First-principles data

1. a-Si3N4 with 4.3 F/nm² and 4.3 NH/nm², F atom (in F5W; bonded to W; one of 5 alike) of reacted WF6 (split into F5W (on N) and F (on Si)), adsorbed at a surface density of 0.86 × 10¹⁴ per cm²: HSE06 ΔSCF on r²SCAN+rVV10 geometries (remark: its lab check passed, but had no case like this; one small patch, and a learned potential made the glass; the surface is metastable, as it has a lower form; other products may be lower; less sure, as electrons probably drifted into a level that the hole pulls down) F 1s core ionization energy (relative to the vacuum level of the surface with no adsorbate, calibrated using one experimental peak) 690.75 eV